Simulation summary

formula, case, method, remark, result
single Hf atom adsorbed on a suspended 2H-MoTe2 monolayer, -, dielectric-dependent range-separated hybrid r2SCAN, such values missed their lab check, trap level E_t − E_v (+2/+1) -0.08 eV; trap depth E_c − E_t (+2/+1) 1.98 eV; ε(+2/+1) − E_vac -5.48 eV
clean Mo(110), "reaction [C4H9S]* + SiH3(NiPr2) → NiPr2* + [C4H9S]SiH3 (SiH3(NiPr2) = (diisopropylamino)silane) at a full inhibitor layer of butanethiol (bound by BuSH → C4H9S* + ½ H2; 5.9 per nm²), less one molecule per cell,, A = 1.54 nm², P = 10 Pa", transition-state theory on optB88-vdW//r2SCAN+rVV10, "not checked against measurements; from a constrained structure, not a true saddle; with estimated vibrations", "lg(k/s⁻¹) for the reaction starting from the adsorbed state, 250 °C -28.6"
the reaction C2H2* → 2 CH* on Ir(111) precovered with 23.3 B per nm², 1.03 nm² cell, harmonic transition-state theory on rev-vdW-DF2, "this method missed its lab check on clean surfaces' barriers; the saddle has no imaginary mode on a rigid slab; the surface itself rearranges; the layer rearranges into a higher form than its reference, and a lower one may exist; the search may have missed a lower arrangement of the layer", log10 of the fraction of gas-phase collisions with the surface that lead to reaction at 300 °C 0.0
CO adsorbed on α-cristobalite SiO2(101) with a mixed termination of 2.4 trimethylsiloxy and 2.4 OH nm⁻², molecularly adsorbed at 0.61 per nm², RPBE-D3//r2SCAN+rVV10, not checked against measurements; one of several forms of this termination, "energy of adsorption, negative when adsorption is favorable -0.23 eV"
gas-phase dissociative ionization e⁻ + AsH(tBu) → AsH + tBu⁺ + 2 e⁻, -, CCSD(T)//ωB97X-D3(BJ), not checked against measurements, thermodynamic threshold energy at 0 K 9.02 eV
amorphous-phase InGaZnO4, "O atom (bonded to 1 Ga and 2 Zn; 3.72 Å from the defect) at interstitial H (charge -1; as a hydroxyl; nearest metals Zn at 2.4 Å, Ga at 2.5 Å, Ga at 2.7 Å, Zn at 2.9 Å and Zn at 2.9 Å)", LAK on r2SCAN geometries, "such values missed their lab check; a learned potential made the glass; it may ionize in a larger cell; metals trap two of the electrons, and in HSE06 such forms are almost never as stable as charge +1", C_Q (e²qQ/h) of ¹⁷O 4.54 MHz
O-substituted wurtzite Al0.75Sc0.25N (anion-site fraction 6.25%) with compensating cation vacancies (cation-site fraction 2.08%), "zero stress, one Al35Sc12N45O3 SQS supercell, best unconstrained minimum-energy path found for switching 48 f.u.", HSE06 on r2SCAN+rVV10 geometries, -, calculated VBM–CBM gap (at the transition state) 4.39 eV
surface step NH* + O* → OH* + N* over Al/Ir-terminated IrAl(110), -, harmonic transition-state theory on r2SCAN+rVV10//rev-vdW-DF2, the same calculation in rev-vdW-DF2 missed its lab check on barriers, "log10 k_fwd (s⁻¹ per site, unit coverages) at 200 °C -4.4; log10 k_fwd (s⁻¹ per site, unit coverages) at 300 °C -1.4; log10 k_fwd (s⁻¹ per site, unit coverages) at 400 °C 0.8; log10 of the reverse rate constant in s⁻¹ at 300 °C, per site at unit coverages 4.7"